Simulation summary

At the HSE level, C substituting for N (next to 2 In, 3 Sc and 1 Y) in Y3Sc2InN6 (Cm) (1 in 12) shows an energy of substitution of 4.0 eV. At the vdW-DF2 level, Ag-site Zn (Zn_{Ag}) in K3Ag2F7 (Ccce) (1-in-4 replacement) (remark: doubtful: it includes the strain energy of another functional's geometry) shows an energy of substitution of -3.7 eV. According to r²SCAN, Cl substituting for Se (site 2 of 2) in MgZnSe2 (Pmc21) (1 in 16) has an energy of substitution of 1.3 eV. According to GGA-PBEsol, Th-site Ce (Ce_{Th}) in Rb2CaThSe4 (P2/m) (1-in-4 replacement) has an energy of substitution of 0.6 eV. According to optB88-vdW, Pt-site Ni (Ni_{Pt}) (4-fold site) in Y2Pt3ZnGa4 (C222) (1-in-9 replacement) (remark: doubtful: it includes the strain energy of another functional's geometry) has an energy of substitution of 0.9 eV. According to r²SCAN, Ir substituting for Ru in TaRuRh2 (P4/mmm) (1 in 8) has an energy of substitution of -0.7 eV. According to optB88-vdW, Sb-site As (As_{Sb}) (site 2 of 3) in Y6Sb5Se (C2/m) (1-in-15 replacement) (remark: doubtful: it includes the strain energy of another functional's geometry) has an energy of substitution of -0.7 eV. At the PET-OMAD-S (machine-learned potential) level, Ga-site Cd (Cd_{Ga}) in ScAuGa (P-6m2) (1-in-12 replacement) shows an energy of substitution of 1.1 eV.